Calculated properties

At the r2SCAN+rVV10 level, LaPS₄ in I4₁/acd, No. 142 shows a B/G ratio of 2.12, a longitudinal acoustic velocity of 4.39 km s⁻¹, a transverse sound velocity of 2.36 km s⁻¹, a mean sound velocity v_m of 2.64 km s⁻¹, a θ_D of 270 K and an amorphous limit of the lattice thermal conductivity of 0.60 W/(m·K).